Within rev-vdW-DF2, the elementary step SiF2I* + * → SiFI* + F* on Mo5Si3(110) with Si termination (remark: this method missed its lab check) is found to have an activation barrier from the adsorbed reactant of 0.60 eV. the reaction Ru(EtCp)(dmpd)* → Ru(CH3C(CH2)CHC(CH2)CH2)(EtCp)* + H* on Ru(10-15) precovered with 5.9 NH per nm² (1.69 nm² cell, dmpd: 2,4-dimethylpentadienyl) was studied in rev-vdW-DF2 (remark: this method missed its lab check on clean surfaces' barriers; the layer rearranges into a higher form than its reference, and a lower one may exist; the barrier may be far too high, as the path may not begin at the reactant's lowest pose; the search may have missed a lower arrangement of the layer), where its activation barrier from the adsorbed reactant equals 1.35 eV. the elementary step AlH(CH3)2Cl* + * → Al(CH3)2Cl* + H* on Ni2Al3(10-11) with Al termination was studied in rev-vdW-DF2 (remark: this method missed its lab check), where its activation barrier from the adsorbed reactant equals 0.38 eV. Within optB88-vdW//rev-vdW-DF2, the reaction Ni(CH2CHCH2)(Cp)* → Ni(cyclo[CCHCHCHCH])(CH2CHCH2)* + H* on Si-terminated NiSi2(111) precovered with 2.6 N(CH3)2 per nm² (1.15 nm² cell) (remark: the same calculation in rev-vdW-DF2 missed its lab check on clean surfaces' barriers) is found to have an activation barrier from the adsorbed reactant of 1.23 eV, an energy of the transition state relative to the gas-phase reactant of -0.26 eV and an energy of the transition state less that on the clean surface, both relative to the gas of 0.56 eV. the bond-breaking step HCHO* → HCO* + H* on fluorine-precovered rhodium (111), 11.9 F nm⁻² (1.01 nm² cell) was studied in r2SCAN+rVV10//rev-vdW-DF2 (remark: the same calculation in rev-vdW-DF2 missed its lab check on clean surfaces' barriers; the barrier may be too high, as the path starts above the reactants' lowest state; only an estimate, as no saddle converged; the slab's lower magnetic state isn't used), where its activation barrier from the adsorbed reactant equals 1.29 eV and its energy of the transition state less that on the clean surface, both relative to the gas equals 1.15 eV. Within rev-vdW-DF2, the elementary step CCHCH2O* + * → CH2CHC* + O* on Pt(111) (remark: this method missed its lab check) is found to have an activation barrier from the adsorbed reactant of 1.14 eV. the reaction Ti(CH3)2Cp2* → Ti(CH2)(CH3)Cp2* + H* on Si/Ti-terminated C54-TiSi2(131) (axes a < b < c) was studied in r2SCAN+rVV10//rev-vdW-DF2 (remark: the same calculation in rev-vdW-DF2 missed its lab check; the barrier may be too low, as DFT didn't follow the whole path), where its activation barrier from the adsorbed reactant equals 0.83 eV and its energy of the transition state relative to the gas-phase reactant equals -1.16 eV. the reaction CO* → C* + O* on Si-terminated TaSi2(10-12) precovered with 15.7 Si per nm² (1.53 nm² cell) was studied in r2SCAN+rVV10//rev-vdW-DF2 (remark: the same calculation in rev-vdW-DF2 missed its lab check on clean surfaces' barriers; an adsorbed state may be short-lived; the layer has a lower arrangement that the search missed; the saddle has no imaginary mode on a rigid slab; the surface itself rearranges; the layer is metastable), where its activation barrier from the adsorbed reactant equals 0.57 eV. the reaction MoHCp(CO)3* → MoH(CO)3* + (Cp)* on Mo(110) precovered with 9.1 CO per nm² (1.75 nm² cell) was studied in r2SCAN+rVV10//rev-vdW-DF2 (remark: the same calculation in rev-vdW-DF2 missed its lab check on clean surfaces' barriers; only an estimate, as no saddle converged), where its activation barrier from the adsorbed reactant equals 5.39 eV and its energy of the transition state relative to the gas-phase reactant equals 0.80 eV. the elementary step CH3N(C)CH2CNCH* + * → CH3N(C)CH2CNC* + H* on Co(0001) was studied in RPBE//rev-vdW-DF2, where its activation barrier from the adsorbed reactant equals 0.29 eV. Within RPBE//rev-vdW-DF2, NiCl2* → NiCl* + Cl* on the Ni-terminated (100) surface of δ-Ni2Si (b < a < c setting) with 7.6 CH3/nm² preadsorbed (1.05 nm² cell) (remark: the saddle has no imaginary mode on a rigid slab; the layer rearranges into a higher form than its reference, and a lower one may exist; the search may have missed a lower arrangement of the layer; the reactant is unbound in this method, so this means little) is found to have an activation barrier from the adsorbed reactant of 0.19 eV. Within RPBE//rev-vdW-DF2, the reaction Al(N(CH3)2)3* → Al(N(CH3)2)2* + N(CH3)2* on Al/Ni-terminated NiAl(110) precovered with 1.2 iPr-dad per nm² (1.64 nm² cell, iPr-dad: 1,4-diisopropyl-1,4-diazabutadiene) (remark: the reactant is unbound in this method, so this means little) is found to have an activation barrier from the adsorbed reactant of 0.97 eV. Within r2SCAN+rVV10//rev-vdW-DF2, the loss of one H atom from adsorbed CH3N(CH3)CHCH to the Co/Si-terminated CoSi2(110) surface, leaving CH3N(CH2)CHCH* and H* (remark: the same calculation in rev-vdW-DF2 missed its lab check) is found to have an activation barrier from the adsorbed reactant of 0.94 eV. the Al(acac)(CH3)2* → Al(acac)(CH3)* + CH3* step on copper (111) (acac: acetylacetonate) was studied in r2SCAN+rVV10//rev-vdW-DF2 (remark: the same calculation in rev-vdW-DF2 missed its lab check), where its activation barrier from the adsorbed reactant equals 0.51 eV and its energy of the transition state relative to the gas-phase reactant equals -0.44 eV. cyclo[CH(SiI2)CHCHCHCH](ads) → Cp(ads) + SiI2(ads) on NiSi(010) with Ni/Si termination (b < a < c setting) was studied in optB88-vdW//rev-vdW-DF2 (remark: the same calculation in rev-vdW-DF2 missed its lab check; a bond is so stretched that an adsorbate may be little more than its pieces; the barrier may be far too high, as the path may not begin at the reactant's lowest pose), where its activation barrier from the adsorbed reactant equals 1.02 eV. the loss of one H atom from adsorbed CH3C(CH)CH3 to the Al/Ru-terminated RuAl(110) surface, leaving CH3C(C)CH3* and H* was studied in RPBE//rev-vdW-DF2, where its activation barrier from the adsorbed reactant equals 0.27 eV.